the gas-phase ion-pair formation e⁻ + LaS → La⁺ + S⁻ + e⁻ / ωB97M-V//ωB97X-D3(BJ) (remark: not checked against measurements; unsure, as CCSD(T) disagrees; an atom's spin-orbit lowering may be too small) / thermochemical threshold energy at 0 K 8.98 eV
gas-phase dissociative electron attachment e⁻ + Si(OMe)3(OCH2CF3) → Si(OMe)3⁻ + OCH2CF3 / ωB97M-V//ωB97X-D3(BJ) (remark: not checked against measurements) / thermochemical threshold energy at 0 K 3.94 eV
gas-phase dissociative ionization e⁻ + ZrCpBr → ZrBr⁺ + Cp + 2 e⁻ / PBE0-D3(BJ)//ωB97X-D3(BJ) (remark: not checked against measurements) / thermochemical threshold energy at 0 K 11.50 eV
gas-phase dissociative ionization e⁻ + GeMeBr → GeMe⁺ + Br + 2 e⁻ / B2GP-PLYP-D3(BJ)//ωB97X-D3(BJ) (remark: not checked against measurements) / thermochemical threshold energy at 0 K 10.53 eV